| crystal | symmetry | system | method | remark | result |
|---|---|---|---|---|---|
| CuPt-type PdAg | - | - | SG4 | - | electronic density of states near the Fermi level (within about 0.4 eV) 0.515 states/eV per atom |
| MoCr | - | (110) film, about 10 Å thick, with Ti for the outermost Cr | v2-sregTM | - | electronic density of states near the Fermi level (within about 0.2 eV) 0.733 states/eV per atom |
| monoclinic Ba2NbN3 | C2/c | neutral Vac_Nb, relative to the pure elements, supercell of 24 atoms | r2SCAN+D3(BJ)-ATM | doubtful: it includes the strain energy of another functional's geometry | energy of formation 11.88 eV |
| tetragonal Pd7InSb2 | I4/mmm | - | SOGGA | doubtful: it includes the strain energy of another functional's geometry | formation energy from the elements -0.43 eV/atom |
| tetragonal MgRh2Si | P4/mmm | neutral Vac_Mg, simulation box of 32 atoms | r²SCAN | doubtful: the result may have an error that comes from the set-up or the analysis | mean radial shift ⟨Δr⟩ of the defect's first neighbours (negative if inward) -0.011 Å |
| MnRhCoGa | F-43m | - | r²SCAN | - | electronic density of states near the Fermi level (within about 0.2 eV) 0.570 states/eV per atom; Fermi velocity averaged over the Fermi surface 2.898 10⁵ m/s; spin polarization ratio near the Fermi energy 4.50 %; arithmetic mean of the Voigt and Reuss shear moduli 89.11 GPa; Hill-averaged Young's modulus 227.6 GPa; elastic constant C11 243.4 GPa |
| Nb2Mo3 | P4/mmm | (110) surface, 4.5 Å film | r²SCAN | - | mean nearest-neighbor separation 2.597 Å; film thickness (nucleus to nucleus) 2.164 Å; minimum distance between any two atoms 2.509 Å |
| MgLa2Si2 | P4/mbm | neutral Mg vacancy, 30-atom cell | AM05 | - | electronic density of states near the Fermi level (within about 0.4 eV) 0.539 states/eV per atom |
| trigonal Sn3Sb2Se6 | P-31m | (10-11) face, 9.3 Å thin film | HSE12s | doubtful: this k-mesh is coarse for a metal | ionization potential 4.28 eV |
| TaW3Se7Te | P3m1 | - | DFT-LDA | doubtful: it includes the strain energy of another functional's geometry | formation energy from the elements -0.57 eV/atom |
| orthorhombic Fe3PtNi12 | Pmmm | neutral Ni_Fe (site 1 of 2), simulation box of 32 atoms | r²SCAN | - | electronic density of states near the Fermi level (within about 0.4 eV) 0.831 states/eV per atom; spin polarization ratio near the Fermi energy -64.74 %; total magnetic moment per cell 34.28 Bohr magnetons; maximum local spin moment 3.197 Bohr magnetons |
| cubic Ca6InO8 | Fm-3m | neutral Ca_i, relative to the pure elements, supercell of 30 atoms | GGA-PBEsol | - | energy of formation -8.21 eV |
| rhombohedral MoAgCl6 | R-3 | Nb_Mo, 1/4 substitution | r²SCAN | - | ΔE_sub -2.84 eV |
| tetragonal LaMnGe | P4/nmm | neutral Vac_Mn, relative to the pure elements, supercell of 24 atoms | PET-OMat-S (machine-learned potential) | - | energy of formation 0.75 eV |
| hexagonal LaCu3Ge2 | P63/mmc | Si_Ge, 1/12 substitution | r²SCAN | - | ΔE_sub -0.02 eV |
| tetragonal K5HBr4 | I4/mmm | - | PET-OMat-S+D3(BJ) (machine-learned potential) | - | lowest ω_opt(Γ) (< 0 if imaginary) -32.24 cm-1 |